Q: What does mBEEF give for WRu (Pm-3m, #221)?
A: The net spin moment is 0.5 μB per atom.

Q: What does OFR2 give for Ba2FePtO6 (Fm-3m) (+1.6% biaxial strain in the (110) plane, other dimensions held)?
A: The net spin moment is 0.6 μB per atom.

Task: estimate the PBEsol result for MnCu2 (Pnma).
Answer: net spin moment 0.0 μB per atom

Task: estimate the r²SCAN+rVV10 result for CrAs2Se6 (R3) (+0.8% biaxial strain in the (0001) plane).
Answer: net spin moment 0.2 μB per atom

Task: estimate the r²SCAN result for MoTlO₄ (Cmmm, #65).
Answer: net spin moment 0.2 μB per atom

Task: estimate the r²SCAN result for Ru₄Ir₃RhCo₂ (C2, #5).
Answer: net spin moment 0.3 μB per atom

Task: estimate the r²SCAN+D3(BJ) result for C₆H₁₄Cl₄CoAs₂ (P2₁/c, #14).
Answer: net spin moment 0.1 μB per atom

Q: What does TPSS give for CdMnO3 (I4/mcm) (remark: not the ground state)?
A: The net spin moment is 0.6 μB per atom.

Task: estimate the optB88-vdW result for CoNi₅ (C2/m, #12) (under biaxial strain of +2% in the (001) plane, other dimensions fixed).
Answer: net spin moment 0.8 μB per atom

Task: estimate the MS0 result for CMn₂ (P-3m1, #164).
Answer: net spin moment 1.7 μB per atom

Task: estimate the PBEsol+SOC result for Co₂CrGaO₆ (R3, #146) (biaxially strained by -1.6% in the (0001) plane).
Answer: net spin moment 0.3 μB per atom

Task: estimate the vdW-DF-cx result for Mn₄Fe₂InGa (Pmmm, #47).
Answer: net spin moment 1.5 μB per atom

Task: estimate the r²SCAN result for Mn₂Se₃ (R-3c, #167).
Answer: net spin moment 0.0 μB per atom

Task: estimate the r²SCAN result for Fe₄TiSnO₈ (I-4m2, #119).
Answer: net spin moment 0.0 μB per atom

Task: estimate the PBEsol result for Co₂Cu₇ (P-31m, #162).
Answer: net spin moment 0.3 μB per atom

Q: What does r²SCAN give for Mg₂Co₂Ge (P4/mbm, #127) (remark: doubtful)?
A: The net spin moment is 0.2 μB per atom.

Task: estimate the r²SCAN result for SmSF (P4/nmm, #129).
Answer: net spin moment 1.7 μB per atom

Q: What does mTASK give for Cu₃Fe₂Co (Pm, #6)?
A: The net spin moment is 1.3 μB per atom.

Q: What does HSE06 give for CaCu₃O₄ (Cmmm, #65) (uniaxially strained by -1.5% along [010], zero transverse strain) (remark: doubtful)?
A: The net spin moment is 0.1 μB per atom.

Task: estimate the PBEsol+SOC result for CaMgCo₄ (F-43m, #216).
Answer: net spin moment 0.9 μB per atom

Q: What does OFR2 give for NbMnPtAl (F-43m, #216)?
A: The net spin moment is 0.2 μB per atom.

Q: What does HSE06 give for ZnFeIr₂ (Fm-3m, #225)?
A: The net spin moment is 1.1 μB per atom.

Q: What does r²SCAN+SOC give for Ce₂S₂Te (I4/mmm, #139)?
A: The net spin moment is 0.4 μB per atom.

Task: estimate the r²SCAN result for CaCuF₆ (R-3, #148).
Answer: net spin moment 0.1 μB per atom